Computed values

Within DFT (r2SCAN), Ba2FeUO6 [#225] is found to have a density of 7.53 g/cm³, an energy above competing phases of -20 meV/atom and a cohesive energy of 6.15 eV/atom.

KLi2As [#59] was studied in DFT (r2SCAN), where its density equals 2.28 g/cm³, its energy above competing phases equals -11 meV/atom and its cohesive energy equals 2.44 eV/atom.